Q: What does transition-state theory on rev-vdW-DF2//r²SCAN+rVV10 (no better than guessing on published processes) give for the initial uptake of WF6 with no inhibitor on bare TiN(100) versus amorphous Al2O3 with 7.2 OH per nm² (precursor at 10 Pa) (remark: this method missed its lab check on sticking probabilities; first steps on ideal surfaces, not a film's selectivity; one patch of a glass that a learned potential made; the limits are for a further step that takes 1 s or no time; the slab has a lower form; this approach missed its lab check on selectivity; uptake on Al2O3 may be too high; uptake on TiN(100) may be too high)?
A: The lower limit of log10 of the uptake rate on TiN(100) over that on Al2O3 (250 °C) is 0.0, the lower limit of log10 of the uptake rate on TiN(100) over that on Al2O3 (400 °C) is 0.0, the lower limit of log10 of the uptake rate on TiN(100) over that on Al2O3 (550 °C) is 0.1, the upper limit of log10 of the uptake rate on TiN(100) over that on Al2O3 (250 °C) is 1.1, the upper limit of log10 of the uptake rate on TiN(100) over that on Al2O3 (400 °C) is 1.8 and the upper limit of log10 of the uptake rate on TiN(100) over that on Al2O3 (550 °C) is 2.3.